First-principles data

When the hydrogen–phosphorus complex (Hᵢ–P_Se) in 2H-tungsten diselenide (2H polytype, at the measured lattice, charge 0, atom: W with 1 P at 2.38 Å and 5 Se at 2.52 to 2.54 Å, 2.4 Å from the defect) is calculated with PBEsol ΔSCF on r2SCAN geometries (remark: such values missed their lab check, which had only other elements), the binding-energy shift of the W 4f photoemission peak from its position in the defect-free material is -0.13 eV. When a W atom (bonded to 1 O at 2.04 Å and 10 W at 2.71 to 3.18 Å; bonded to the added O; 4.4 Å into the electrode from the electrode's outer plane) at interstitial O (3.5 Å into the electrode from the electrode's outer plane) in a stack of monoclinic HfO2(010) between W(110) electrodes with 5.6 more O per nm² is calculated with r2SCAN ΔSCF (remark: atoms' shifts narrowly missed their lab check; one small model of the interface), the W 4f core-level shift relative to the same atom in the defect-free structure is 0.19 eV. We ran HSE06 ΔSCF on r2SCAN geometries on the vacancy–carbon complex (v_W–C_S) in tungstenite (tungsten disulphide) (space group P6₃/mmc) (2H polytype, at the measured lattice, charge -2, atom: W with 1 C at 2.25 Å and 5 S at 2.37 to 2.49 Å, 2.2 Å from the defect) (remark: such values missed their lab check, which had only other elements) and found that its binding-energy shift of the W 4f photoemission peak from its position in the defect-free material is -0.89 eV.